First-principles data

When ZrTaCN(11-20) surface (#160) (9.6 Å slab) is calculated with PBE, the D(E) averaged from about 0.2 eV below to about 0.2 eV above EF is 0.299 states/eV per atom.
We ran LDA on the (11-20) surface of L11 NiCu (R-3m) (7.4 Å film) and found that its D(E) averaged from about 0.2 eV below to about 0.2 eV above EF is 1.192 states/eV per atom.
When AlB2-type CaGa2(11-20) surface (8.6 Å slab) is calculated with PBE, the D(E) averaged from about 0.2 eV below to about 0.2 eV above EF is 0.819 states/eV per atom.
We ran r2SCAN+SOC on ThCu2Si2(100) surface (#129) (4.1 Å slab) (remark: doubtful) and found that its D(E) averaged from about 0.2 eV below to about 0.2 eV above EF is 0.571 states/eV per atom.
When TaSnS3Se (#6) is calculated with r2SCAN+rVV10, the D(E) averaged from about 0.2 eV below to about 0.2 eV above EF is 0.389 states/eV per atom.
We ran PBEsol on ZrTiSi4(010) surface (#38) (3.6 Å slab) and found that its D(E) averaged from about 0.2 eV below to about 0.2 eV above EF is 1.026 states/eV per atom.
We ran vdW-DF-cx on a sheet of Mo4STe7 (Pm) (1 layer) and found that its D(E) averaged from about 0.2 eV below to about 0.2 eV above EF is 0.317 states/eV per atom.
We ran PBE on a (10-10) slab of nickel ditelluride (NiTe2) (≈10-Å-thick layer) and found that its D(E) averaged from about 0.2 eV below to about 0.2 eV above EF is 0.544 states/eV per atom.
When the (001) surface of rock-salt YS (Fm-3m) (5.5 Å film) is calculated with LDA, the D(E) averaged from about 0.2 eV below to about 0.2 eV above EF is 0.392 states/eV per atom.
We ran r2SCAN+rVV10 on a (100) slab of WRuO4 (film thickness ca. 10 Å, Miller indices {110} referred to the underlying tetragonal lattice) and found that its D(E) averaged from about 0.2 eV below to about 0.2 eV above EF is 0.589 states/eV per atom.
We ran BLYP on CoPt2Ni(110) surface (#47) (4.3 Å slab) and found that its D(E) averaged from about 0.2 eV below to about 0.2 eV above EF is 1.522 states/eV per atom, its spin polarization near EF is -56.50 % and its largest atomic spin magnetic moment is 1.960 Bohr magnetons.
When MnCoPdNi(110) surface (#25) (6.4 Å slab) is calculated with PBEsol, the D(E) averaged from about 0.2 eV below to about 0.2 eV above EF is 0.956 states/eV per atom, the spin polarization near EF is -61.57 % and the largest atomic spin magnetic moment is 3.732 Bohr magnetons.
We ran revPBE on CoFe(010) surface (#67) (4.0 Å slab) and found that its D(E) averaged from about 0.2 eV below to about 0.2 eV above EF is 0.908 states/eV per atom, its spin polarization near EF is -70.53 % and its largest atomic spin magnetic moment is 2.831 Bohr magnetons.
We ran LDA on ReCoP(010) surface (#62) (3.8 Å slab) and found that its D(E) averaged from about 0.2 eV below to about 0.2 eV above EF is 1.016 states/eV per atom.
When CoWP(001) surface (#62) (10.0 Å slab) is calculated with r2SCAN (remark: doubtful: the average over energy may be far from the value at the Fermi level itself, and can even change the other way), the D(E) averaged from about 0.2 eV below to about 0.2 eV above EF is 0.575 states/eV per atom.
When RuCoSi2(110) surface (#123) (6.1 Å slab) is calculated with vdW-DF-cx, the D(E) averaged from about 0.2 eV below to about 0.2 eV above EF is 0.397 states/eV per atom.
We ran LDA on hexagonal magnesium diboride(11-20) surface (7.6 Å slab) and found that its D(E) averaged from about 0.2 eV below to about 0.2 eV above EF is 0.323 states/eV per atom.
When HfTi3N2(010) surface (#38) (6.9 Å slab) is calculated with rev-vdW-DF2, the D(E) averaged from about 0.2 eV below to about 0.2 eV above EF is 0.826 states/eV per atom.
When the (110) surface of Li3In (Fm-3m) (9.4 Å film) is calculated with PBE (remark: doubtful), the D(E) averaged from about 0.2 eV below to about 0.2 eV above EF is 0.446 states/eV per atom.
When 3R-niobium disulphide (#160) is calculated with rev-vdW-DF2, the D(E) averaged from about 0.2 eV below to about 0.2 eV above EF is 0.900 states/eV per atom and the avg. Fermi velocity vF is 2.331 10⁵ m/s.
We ran PBEsol on bcc tungsten(110) surface (15.6 Å slab) and found that its D(E) averaged from about 0.2 eV below to about 0.2 eV above EF is 0.609 states/eV per atom.
We ran PBEsol on TiTaRu2 (P4/mmm) and found that its D(E) averaged from about 0.2 eV below to about 0.2 eV above EF is 0.838 states/eV per atom and its avg. Fermi velocity vF is 2.938 10⁵ m/s.
We ran PBE on Zr4CN3(11-20) surface (#166) (6.5 Å slab) and found that its D(E) averaged from about 0.2 eV below to about 0.2 eV above EF is 0.492 states/eV per atom.
When a (110) slab of PtNiZn2 (~9 Å slab cut parallel to {101} of the tetragonal parent structure, with Co occupying the outermost Ni sites) is calculated with r2SCAN, the D(E) averaged from about 0.2 eV below to about 0.2 eV above EF is 0.320 states/eV per atom, the spin polarization near EF is -9.02 % and the largest atomic spin magnetic moment is 1.820 Bohr magnetons.
When Ni2GaSb(100) surface (#31) (3.7 Å slab) is calculated with PBEsol, the D(E) averaged from about 0.2 eV below to about 0.2 eV above EF is 0.802 states/eV per atom.
When PdNiSi2(001) surface (#11) (5.8 Å slab) is calculated with LDA (remark: doubtful: the k-mesh, or the interpolation on it, may be too coarse), the D(E) averaged from about 0.2 eV below to about 0.2 eV above EF is 0.554 states/eV per atom.
When C14 YOs2(10-10) surface (9.1 Å slab) is calculated with r2SCAN, the D(E) averaged from about 0.2 eV below to about 0.2 eV above EF is 1.240 states/eV per atom.
We ran r2SCAN+rVV10 on FeB-type YPt (#62) and found that its D(E) averaged from about 0.2 eV below to about 0.2 eV above EF is 0.550 states/eV per atom.
We ran LDA on the (11-20) surface of Ge3C (P-6m2) (3.6 Å film) and found that its D(E) averaged from about 0.2 eV below to about 0.2 eV above EF is 0.284 states/eV per atom.
When NiCu5(010) surface (#12) (15.1 Å slab) is calculated with LDA (remark: doubtful), the D(E) averaged from about 0.2 eV below to about 0.2 eV above EF is 0.443 states/eV per atom.
When InLiO(110) surface (#123) (10.4 Å slab) is calculated with r2SCAN+rVV10, the D(E) averaged from about 0.2 eV below to about 0.2 eV above EF is 0.113 states/eV per atom.
We ran PBEsol on manganese aluminum boride MAB phase(100) surface (#65) (4.3 Å slab) and found that its D(E) averaged from about 0.2 eV below to about 0.2 eV above EF is 0.598 states/eV per atom, its spin polarization near EF is -11.57 % and its largest atomic spin magnetic moment is 2.176 Bohr magnetons.